DFT results

According to revPBE, Al₂Co₄TaTi [P4/mmm, No. 123] ((1+1) SL) has a density of states within about 0.4 eV of the Fermi energy of 0.727 states/eV per atom and a spin polarization ratio near the Fermi energy of 7.94 %.